DFT results

| Crystal | Symmetry | Functional | Result |
|---|---|---|---|
| Ba3U2P2O5 | I4/mmm | r²SCAN | E_above_hull 38 meV per atom; cohesion energy 5.90 eV per atom; density ρ 6.73 g/cc; formation energy with SOC -2.756 eV per atom |
| KLiCeS3 | P2_1/m | r²SCAN+rVV10 shifted to the HSE06 gap | refractive index in the long-wavelength limit 2.25; optical permittivity ε_opt 5.05; RI at 589 nm 2.49; Δn(λ → ∞) 0.260; birefringence at 589 nm 0.415; absorption threshold for vertical transitions at α = 1 μm⁻¹ 2.49 eV |
| Tl2CuSnS4 | I-4 | r²SCAN+rVV10 | magnitude of the spin contribution to the copper magnetic moment in the presence of SOC 0.35 μB |
| Pt2CuZn8 | Immm | r²SCAN | real part ε1 of the complex permittivity for 633 nm light -13; imaginary part of the dielectric constant at a wavelength of 633 nm 16 |
| RbCrP2O7 | P2_1/c | r²SCAN+U | occupation n_4p per Rb atom 6.0; VBM-referenced center of mass of the occupied Rb 4p partial DOS -8.79 eV; occupation n_3d per Cr atom 4.0; VBM-referenced center of mass of the occupied Cr 3d partial DOS -2.14 eV; occupation n_3p per P atom 1.1; VBM-referenced center of mass of the occupied P 3p partial DOS -5.82 eV |
| Na4Sr3P4 | Immm | r²SCAN | energy spacing of the two uppermost valence bands 0.23 eV |
| CrPt9Al2 | P4/mmm | r²SCAN | shear modulus μ 92.5 GPa; Young's modulus 246 GPa; ν 0.33; density ρ 17.5 g/cc; bulk modulus (K) 243 GPa; elastic anisotropy index Aᵁ 0.24 |
| Sc4GeSeS2 | P2/m | r²SCAN | occupation n_3d per Sc atom 1.9; centre of gravity of the occupied Sc 3d states with respect to the Fermi energy -3.23 eV; occupation n_4s per Ge atom 1.4; centre of gravity of the occupied Ge 4s states with respect to the Fermi energy -8.88 eV; occupation n_4p per Ge atom 3.4; centre of gravity of the occupied Ge 4p states with respect to the Fermi energy -2.28 eV |
| CdGaAsS | R3m | r²SCAN | mean Bader atomic volume of cadmium 21.3 Å^3; mean Bader atomic volume of gallium 16.1 Å^3; mean Bader atomic volume of arsenic 30.5 Å^3; mean Bader atomic volume of sulfur 27.8 Å^3 |
| BaYAu | P4/nmm | r²SCAN | Bader partial charge averaged over Ba sites 0.98 e; Bader partial charge averaged over Y sites 1.46 e; Bader partial charge averaged over Au sites -2.45 e |
| HfTaW4 | F-43m | r²SCAN | hafnium electric field gradient (Vzz) 0.00 ×10²¹ V/m²; tantalum electric field gradient (Vzz) 0.00 ×10²¹ V/m²; tungsten electric field gradient (Vzz) -17.6 ×10²¹ V/m²; W-site field-gradient asymmetry parameter 0.00 |
| Cu3Ag2Al2 | C2/m | r²SCAN | CIELAB lightness 80; CIELAB a* (+ red, − green) 5; CIELAB b* 5; chroma in the CIE L*a*b* colour space 7 |